Calculations on Si–Si bond rupture in aqueous medium with HF as the etching species (silicon represented by the cluster SiH(SiH3)2–SiH3) (1 M etchant, +3 explicit H2O, direct reaction, no adduct formed) with DLPNO-CCSD(T)/CBS//B3LYP-D4 plus ωB97M-V/SMD solvation (remark: this method missed its lab check) yield a largest free energy barrier at 25 °C measured from the reactants or any preceding minimum of 135.5 kJ/mol and a log10 of the pseudo-first-order Eyring rate constant per bond in s⁻¹ at 25 °C and 1 mol/L etchant of -10.9.

Calculations on the aqueous cleavage of the Ge-H bond of Ge(SiH3)F2-H (a cluster model of SiGe) by F⁻ (3 further explicit waters, etchant at 1 mol/L, an alternative to the lowest path found, associative path) with LC-ωPBE-D3(BJ)/SMD//B3LYP-D4 (remark: this method missed its lab check; rough, as a constrained structure stands in for a saddle; ωB97M-V's barriers for Ge and SiGe are far above those from measured etch rates) yield a largest free energy barrier at 25 °C measured from the reactants or any preceding minimum of 148.4 kJ/mol.

Calculations on H3PO4-mediated Si–Ge bond scission in the SiGe model cluster Si(GeH3)(OH)2-GeH3 in water (3 extra explicit H2O, [etchant] = 1 M, associative pathway) with LC-ωPBE-D3(BJ)/SMD//B3LYP-D4 (remark: this method missed its lab check; ωB97M-V's barriers for Ge and SiGe are far above those from measured etch rates) yield a largest free energy barrier at 25 °C measured from the reactants or any preceding minimum of 94.4 kJ/mol and a log10 of the pseudo-first-order Eyring rate constant per bond in s⁻¹ at 25 °C and 1 mol/L etchant of -3.7.

Calculations on the aqueous cleavage of the Si-O bond of Si(OH)3-OSi(OH)3 (a cluster model of SiO2) by F⁻ (2 further explicit waters, etchant at 1 mol/L, associative path) with PBE0-D3(BJ)/SMD//B3LYP-D4 (remark: this method missed its lab check) yield a largest free energy barrier at 25 °C measured from the reactants or any preceding minimum of 65.9 kJ/mol and a log10 of the pseudo-first-order Eyring rate constant per bond in s⁻¹ at 25 °C and 1 mol/L etchant of 1.2.

Calculations on the cleavage of the Ge–Si bond by aqueous HF2⁻ in the GeH(GeH3)2-SiH3 cluster model of SiGe (1 M etchant, +3 explicit H2O, direct reaction, no adduct formed) with PBE0-D3(BJ)/SMD//B3LYP-D4 (remark: this method missed its lab check; ωB97M-V's barriers for Ge and SiGe are far above those from measured etch rates) yield a largest free energy barrier at 25 °C measured from the reactants or any preceding minimum of 183.7 kJ/mol and a log10 of the pseudo-first-order Eyring rate constant per bond in s⁻¹ at 25 °C and 1 mol/L etchant of -19.4.

With ωB97M-V/C-PCM//B3LYP-D4, we obtain for the cleavage of the Si–N bond of the silicon nitride cluster model Si(NH2)2(OH)-N(SiH3)2 by HF in aqueous solution (3 extra explicit H2O, [etchant] = 1 M, associative alternative to the lowest pathway found) (remark: this method missed its lab check; ωB97M-V's Si-N barriers are far below those from measured etch rates) a largest free energy barrier at 25 °C measured from the reactants or any preceding minimum of 89.2 kJ/mol.

Calculations on the cleavage of the Si–N bond of the silicon nitride cluster model Si(NH2)2(OH)-NHSiH3 by HF in aqueous solution (3 extra explicit H2O, [etchant] = 1 M, associative pathway) with ωB97M-V/C-PCM//B3LYP-D4 (remark: this method missed its lab check; probably overstates the barrier, as another protonated group would leave first; ωB97M-V's Si-N barriers are far below those from measured etch rates) yield a largest free energy barrier at 25 °C measured from the reactants or any preceding minimum of 63.7 kJ/mol and a log10 of the pseudo-first-order Eyring rate constant per bond in s⁻¹ at 25 °C and 1 mol/L etchant of 1.6.

With PBE0-D3(BJ)/SMD//B3LYP-D4, we obtain for the aqueous cleavage of the Si-O bond of SiF3-OAs(OH)2 (a cluster model of arsenic-doped oxide) by water (helped by H3PO4) (3 extra explicit H2O, [etchant] = 1 M, associative pathway) (remark: this method missed its lab check) a largest free energy barrier at 25 °C measured from the reactants or any preceding minimum of 29.0 kJ/mol and a log10 of the pseudo-first-order Eyring rate constant per bond in s⁻¹ at 25 °C and 1 mol/L etchant of 7.7.

With r²SCAN-D4/SMD//B3LYP-D4, we obtain for the reaction of H3PO4(aq) with the silicon nitride model cage Si4(NH)6 that breaks the Si–N bond of SiF-NH at one corner (remaining corners terminated with H) (3 extra explicit H2O, [etchant] = 1 M, associative alternative to the lowest pathway found) (remark: this method missed its lab check; ωB97M-V's Si-N barriers are far below those from measured etch rates) a largest free energy barrier at 25 °C measured from the reactants or any preceding minimum of 23.2 kJ/mol.

Calculations on the aqueous cleavage of the Si-C bond of Si(OH)3-CH2NH2 (a cluster model of a low-k film, as made or after a plasma) by HF2⁻ (3 extra explicit H2O, [etchant] = 1 M, associative pathway) with LC-ωPBE-D3(BJ)/SMD//B3LYP-D4 (remark: this method missed its lab check; B3LYP-D4 and ωB97M-V disagree, so the saddle may be misplaced) yield a largest free energy barrier at 25 °C measured from the reactants or any preceding minimum of 120.3 kJ/mol and a log10 of the pseudo-first-order Eyring rate constant per bond in s⁻¹ at 25 °C and 1 mol/L etchant of -8.3.

With r²SCAN-D4/SMD//B3LYP-D4, we obtain for Si-O bond breaking by H2O2(aq), without O-O scission, in SiO2 modeled as a Si(OSiH3)(OH)2-OSiH3 cluster (3 extra explicit H2O, [etchant] = 1 M, associative pathway) (remark: this method missed its lab check) a largest free energy barrier at 25 °C measured from the reactants or any preceding minimum of 77.5 kJ/mol and a log10 of the pseudo-first-order Eyring rate constant per bond in s⁻¹ at 25 °C and 1 mol/L etchant of -0.8.

Calculations on Al-O bond breaking by H2O2(aq), without O-O scission, in Al2O3 modeled as an Al(OH)2(H2O)-OAl(OH)2(H2O) cluster (3 added explicit waters, c(etchant) = 1 mol/L, via initial addition of the new group to the metal) with ωB97M-V/SMD//B3LYP-D4 (remark: this method missed its lab check; the metal has fewer neighbors than in many solids, so may react far more easily than its film; the metal may hold too few waters; ωB97M-V's barriers on metals are below measured ones; forms with a further bridge, which can be much lower, were left out) yield a largest free energy barrier at 25 °C measured from the reactants or any preceding minimum of 55.9 kJ/mol and a log10 of the pseudo-first-order Eyring rate constant per bond in s⁻¹ at 25 °C and 1 mol/L etchant of 3.0.

Calculations on the hydrolysis of the Ge-Ge bond in GeH(OH)2-GeH3 (a cluster model of germanium) in aqueous solution (3 additional explicit water molecules, pure water, associative pathway, not the lowest one found) with PBE0-D3(BJ)/SMD//B3LYP-D4 (remark: this method missed its lab check; ωB97M-V's barriers for Ge and SiGe are far above those from measured etch rates) yield a largest free energy barrier at 25 °C measured from the reactants or any preceding minimum of 141.1 kJ/mol.

Calculations on the cleavage of the Si–N bond of the silicon nitride cluster model SiF3-NHSi(OH)3 by HF in aqueous solution (3 extra explicit H2O, [etchant] = 1 M, associative pathway) with r²SCAN-D4/SMD//B3LYP-D4 (remark: this method missed its lab check; ωB97M-V's Si-N barriers are far below those from measured etch rates) yield a largest free energy barrier at 25 °C measured from the reactants or any preceding minimum of 29.2 kJ/mol and a log10 of the pseudo-first-order Eyring rate constant per bond in s⁻¹ at 25 °C and 1 mol/L etchant of 7.7.

With ωB97M-V/C-PCM//B3LYP-D4, we obtain for SiH(SiH3)2-SiH3 + 2 HF (aqueous Si–Si cleavage, Si cluster model) (with 3 extra water molecules treated explicitly, 1 mol L⁻¹ preassembled etchant, via an associative pathway) (remark: this method missed its lab check) a largest free energy barrier at 25 °C measured from the reactants or any preceding minimum of 147.7 kJ/mol and a decadic logarithm of the Eyring–Polanyi rate per bond in s⁻¹ at 25 °C with the pre-formed etchant complex at 1 mol dm⁻³ of -13.1.

Calculations on the aqueous oxidation of the Si-As bond of SiH2(OH)-AsH2 (a cluster model of arsenic-doped silicon) by peracetic acid (reactants plus 3 explicit H2O, etchant conc. 1 M, multistep oxidative route) with PBE0-D3(BJ)/SMD//B3LYP-D4 (remark: this method missed its lab check; B3LYP-D4 and ωB97M-V disagree, so the saddle may be misplaced) yield a largest free energy barrier at 25 °C measured from the reactants or any preceding minimum of 73.3 kJ/mol and a log10 of the pseudo-first-order Eyring rate constant per bond in s⁻¹ at 25 °C and 1 mol/L etchant of 0.0.

Calculations on the aqueous cleavage of the Si-Ge bond of Si(OSiH3)3-GeH3 (a cluster model of SiGe under its native oxide) by water (3 further explicit waters, in pure water, associative path) with ωB97M-V/SMD//B3LYP-D4 (remark: this method missed its lab check; ωB97M-V's barriers for Ge and SiGe are far above those from measured etch rates) yield a largest free energy barrier at 25 °C measured from the reactants or any preceding minimum of 92.3 kJ/mol and a lg(k/s⁻¹) per bond from Eyring theory in pure H2O at 25 °C of -3.4.

With ωB97M-V/SMD//B3LYP-D4, we obtain for the breaking of the boron–oxygen bond of B(OH)F–OSi(OH)3, a molecular model of borosilicate glass, by HF together with the H3O⁺ ion in water (with 3 extra water molecules treated explicitly, 1 mol L⁻¹ preassembled etchant, via an associative pathway) (remark: this method missed its lab check; rough, as its top isn't a saddle) a free energy of activation ΔG_act (25 °C, max. rise from reactants or any prior minimum, even off-path) of 44.9 kJ/mol and a decadic logarithm of the Eyring–Polanyi rate per bond in s⁻¹ at 25 °C with the pre-formed etchant complex at 1 mol dm⁻³ of 4.9.

With LC-ωPBE-D3(BJ)/SMD//B3LYP-D4, we obtain for the aqueous cleavage of the In-O bond of [In(OH)3-OSi(OH)3]⁻ (a cluster model of a silicate of In) by HF (3 further explicit waters, etchant at 1 mol/L, a path on which the metal first binds the new group) (remark: this method missed its lab check; the metal has fewer neighbors than in many solids, so may react far more easily than its film; the metal may hold too few waters; ωB97M-V's barriers on metals are below measured ones; forms with a further bridge, which can be much lower, were left out) a largest free energy barrier at 25 °C measured from the reactants or any preceding minimum of 32.8 kJ/mol and a log10 of the pseudo-first-order Eyring rate constant per bond in s⁻¹ at 25 °C and 1 mol/L etchant of 7.0.

With DLPNO-CCSD(T)/CBS//B3LYP-D4 plus ωB97M-V/SMD solvation, we obtain for the aqueous cleavage of the Si-Si bond of Si(SiH3)(PH2)(OH)-SiH3 (a cluster model of silicon with phosphorus) by water (associative pathway in pure water, 3 extra explicit H2O) (remark: this method missed its lab check) a largest free energy barrier at 25 °C measured from the reactants or any preceding minimum of 122.5 kJ/mol and a lg(k/s⁻¹) per bond from Eyring theory in pure H2O at 25 °C of -8.7.

With ωB97M-V/SMD//B3LYP-D4, we obtain for the aqueous cleavage of the Ge-O bond of GeH2(SiH3)-OH (a cluster model of SiGe) by OH⁻ (3 extra explicit H2O, [etchant] = 1 M, associative pathway) (remark: this method missed its lab check) a largest free energy barrier at 25 °C measured from the reactants or any preceding minimum of 39.2 kJ/mol, a log10 of the pseudo-first-order Eyring rate constant per bond in s⁻¹ at 25 °C and 1 mol/L etchant of 5.9 and a log k2 (Eyring, per bond, k2 in M⁻¹ s⁻¹, 25 °C, infinite dilution) of 5.9.

With ωB97M-V/SMD//B3LYP-D4, we obtain for the aqueous oxidation of the Ge-H bond of Ge(GeH3)(OH)2-H (a cluster model of germanium) by HO2⁻ (3 further explicit waters, etchant at 1 mol/L, multistep oxidation) (remark: this method missed its lab check; probably too high, as this functional overestimates saddles with a long O-O bond; ωB97M-V's barriers for Ge and SiGe are far above those from measured etch rates) a largest free energy barrier at 25 °C measured from the reactants or any preceding minimum of 106.5 kJ/mol, a log10 of the pseudo-first-order Eyring rate constant per bond in s⁻¹ at 25 °C and 1 mol/L etchant of -5.9 and a log k2 (Eyring, per bond, k2 in M⁻¹ s⁻¹, 25 °C, infinite dilution) of -5.9.

Calculations on the breaking of the Sn-O bond by HCl(aq) in tin silicate modeled as the cluster Sn(OH)3-OSi(OH)3 (pathway with the new ligand coordinating to the metal first, 3 additional explicit waters, preformed etchant complex at 1 mol/L) with r²SCAN-D4/SMD//B3LYP-D4 (remark: this method missed its lab check; the metal has fewer neighbors than in many solids, so may react far more easily than its film; the metal may hold too few waters; ωB97M-V's barriers on metals are below measured ones; forms with a further bridge, which can be much lower, were left out) yield a largest free energy barrier at 25 °C measured from the reactants or any preceding minimum of 45.8 kJ/mol and a decadic logarithm of the Eyring–Polanyi rate per bond in s⁻¹ at 25 °C with the pre-formed etchant complex at 1 mol dm⁻³ of 4.8.

With ωB97M-V/C-PCM//B3LYP-D4, we obtain for the aqueous cleavage of the Si-H bond of Si(GeH3)2(OH)-H (a cluster model of SiGe) by OH⁻ (3 further explicit waters, etchant at 1 mol/L, associative path) (remark: this method missed its lab check) a largest free energy barrier at 25 °C measured from the reactants or any preceding minimum of 52.5 kJ/mol and a log10 of the pseudo-first-order Eyring rate constant per bond in s⁻¹ at 25 °C and 1 mol/L etchant of 3.6.

Calculations on the aqueous cleavage of the Si-N bond of SiF3-NHSiH3 (a cluster model of silicon nitride) by water (helped by acetic acid) (3 extra explicit H2O, [etchant] = 1 M, associative pathway) with PBE0-D3(BJ)/SMD//B3LYP-D4 (remark: this method missed its lab check; ωB97M-V's Si-N barriers are far below those from measured etch rates) yield a largest free energy barrier at 25 °C measured from the reactants or any preceding minimum of 27.6 kJ/mol and a log10 of the pseudo-first-order Eyring rate constant per bond in s⁻¹ at 25 °C and 1 mol/L etchant of 8.0.

Calculations on the aqueous cleavage of the In-O bond of In(OH)2(H2O)-OSi(OH)3 (a cluster model of a silicate of In) by acid hydrolysis with H3O⁺ (microsolvated by 3 additional H2O, c(etchant) = 1 mol/L, bond hydrolysis) with PBE0-D3(BJ)/SMD//B3LYP-D4 (remark: this method missed its lab check; the metal has fewer neighbors than in many solids, so may react far more easily than its film; the metal may hold too few waters; ωB97M-V's barriers on metals are below measured ones; forms with a further bridge, which can be much lower, were left out) yield a largest free energy barrier at 25 °C measured from the reactants or any preceding minimum of 36.7 kJ/mol and a log10 of the pseudo-first-order Eyring rate constant per bond in s⁻¹ at 25 °C and 1 mol/L etchant of 6.4.

Calculations on the silicon nitride wet-etch step in which aqueous F⁻ with NH4⁺ breaks the Si-N bond of the model cluster Si(NH2)3-NH2 (with 3 extra water molecules treated explicitly, 1 mol L⁻¹ preassembled etchant, via an associative pathway) with LC-ωPBE-D3(BJ)/SMD//B3LYP-D4 (remark: this method missed its lab check; ωB97M-V's Si-N barriers are far below those from measured etch rates) yield a largest free energy barrier at 25 °C measured from the reactants or any preceding minimum of 41.2 kJ/mol and a decadic logarithm of the Eyring–Polanyi rate per bond in s⁻¹ at 25 °C with the pre-formed etchant complex at 1 mol dm⁻³ of 5.6.

Calculations on the aqueous cleavage of the Si-Si bond of SiH2(SiH3)-SiH3 (a cluster model of silicon) by HF with HCl (3 further explicit waters, etchant at 1 mol/L, its parts already together, direct path with no adduct) with DLPNO-CCSD(T)/CBS//B3LYP-D4 plus ωB97M-V/SMD solvation (remark: this method missed its lab check) yield a largest free energy barrier at 25 °C measured from the reactants or any preceding minimum of 143.9 kJ/mol and a decadic logarithm of the Eyring–Polanyi rate per bond in s⁻¹ at 25 °C with the pre-formed etchant complex at 1 mol dm⁻³ of -12.4.

With ωB97M-V/SMD//B3LYP-D4, we obtain for the aqueous cleavage of the Si-C bond of SiF3-CH3 (a cluster model of a low-k organosilicate) by F⁻ (1 further explicit water, etchant at 1 mol/L, associative path) (remark: this method missed its lab check; with so few waters the separated reactants lie too high, so the etchant seems too reactive) a largest free energy barrier at 25 °C measured from the reactants or any preceding minimum of 130.7 kJ/mol, a log10 of the pseudo-first-order Eyring rate constant per bond in s⁻¹ at 25 °C and 1 mol/L etchant of -10.1 and a log k2 (Eyring, per bond, k2 in M⁻¹ s⁻¹, 25 °C, infinite dilution) of -1.9.

Calculations on cleavage of the Si–O bond in Si(OSiH3)2(CH3)-OSiH3, a molecular model of low-k organosilicate glass, by aqueous H3PO4 + H3O⁺ (with 3 extra waters treated explicitly, 1 mol L⁻¹ preassembled etchant, direct pathway involving no adduct) with r²SCAN-D4/SMD//B3LYP-D4 (remark: this method missed its lab check) yield a largest free energy barrier at 25 °C measured from the reactants or any preceding minimum of 71.2 kJ/mol and a decadic logarithm of the Eyring–Polanyi rate per bond in s⁻¹ at 25 °C with the pre-formed etchant complex at 1 mol dm⁻³ of 0.3.

With DLPNO-CCSD(T)/CBS//B3LYP-D4 plus ωB97M-V/SMD solvation, we obtain for the aqueous-phase reaction of OH⁻ with Si(OH)3-SiH3 (Si cluster model) that breaks the Si-Si bond (4 extra explicit H2O, [etchant] = 1 M, associative pathway) (remark: this method missed its lab check) a largest free energy barrier at 25 °C measured from the reactants or any preceding minimum of 59.1 kJ/mol and a log10 of the pseudo-first-order Eyring rate constant per bond in s⁻¹ at 25 °C and 1 mol/L etchant of 2.4.

With PBE0-D3(BJ)/SMD//B3LYP-D4, we obtain for the aqueous cleavage of the Si-O bond of SiF2-O in the ring SiF2O(SiH2O) (a cluster model of strained SiO2) by water (3 additional explicit water molecules, pure water, associative pathway, not the lowest one found) (remark: this method missed its lab check; rough, as a constrained structure stands in for a saddle) a largest free energy barrier at 25 °C measured from the reactants or any preceding minimum of 32.0 kJ/mol.